Simulation summary

Ti₃MnNaO₈ in Cm | PBE+U | formation energy per atom -3.06 eV per atom
Al₅CuW₂ in P4/mmm, under uniaxial strain of +1.6% in the [100] direction | r²SCAN | lattice constant c 8.167 Å | theoretical density 8.079 g/cm^3 | average distance from each atom to its closest neighbor 2.669 Å | minimum first-shell coordination distance d_min of Cu 2.669 Å | maximum distance from Cu to its first-shell neighbors 2.732 Å | mean transverse normal strain -0.486 %
Zr₂S₃Se, nanosheet | PBE (remark: doubtful) | CBM depth below vacuum 5.43 eV
ScMn4B3O10 in Cm | PBE+U | maximum atom-resolved spin moment 4.640 μ_B
NbWCr2N2 in P4/nmm, +1.5% biaxial strain in the (100) plane, other dimensions held | PBE | D(E) averaged from about 0.4 eV below to about 0.4 eV above EF 0.468 states/eV per atom | strain energy 9.860 meV atom⁻¹ | average in-plane stress (σxx + σyy)/2 (tensile > 0) 9.228 GPa
GaSbTe₃ in R3m | PBE+D3(BJ) | D(E) averaged from about 0.2 eV below to about 0.2 eV above EF 0.328 states/eV per atom | orientationally averaged unscreened plasma frequency 3.346 eV | Drude plasma frequency for light polarized along c 3.463 eV | (ρλ)_avg over directions 29.60 10⁻¹⁶ Ω m² | resistivity–mean free path product in the basal plane 29.86 10⁻¹⁶ Ω m² | ρλ along the c-axis 29.09 10⁻¹⁶ Ω m²
SnTiCaSrO₆ in Pmmm, external pressure of 2.5 GPa | r²SCAN (remark: doubtful) | mh* (harmonic average over directions) 1.131 m0
Ge3Si3N8 in C2 | AM05 (remark: doubtful) | mh* (harmonic average over directions) 1.367 m0
TiHf₂N₃ in I4/mmm, +4.5% shear deformation between [110] and [001] | PET-OMat-S (machine-learned potential) | strain energy 8.091 meV atom⁻¹ | stress in shear 5.220 GPa
Mo2Pd3 in Cmcm | TPSS (remark: doubtful: the average over energy may be far from the value at the Fermi level itself, and can even change the other way) | D(E) averaged from about 0.4 eV below to about 0.4 eV above EF 0.820 states/eV per atom
LuGaAl2O6 in C2/m | r²SCAN (remark: doubtful) | mh* (harmonic average over directions) 1.939 m0
Ga13Ge2 in R-3m | PET-OMAD-S (machine-learned potential) (remark: without LO-TO splitting) | highest optical phonon frequency at Γ 291 cm-1